First-principles data

We ran RPBE on RuSi in Pm-3m (under a constant hydrostatic tension of 2 GPa, in tension along [111], other stresses relaxed, stress and strain counted from the hydrostatic state) and found that its tensile stress (true) at 1% extension is 1.69 GPa, its tensile stress (true) at 2.5% extension is 4.18 GPa and its tensile stress (true) at 5% extension is 7.90 GPa.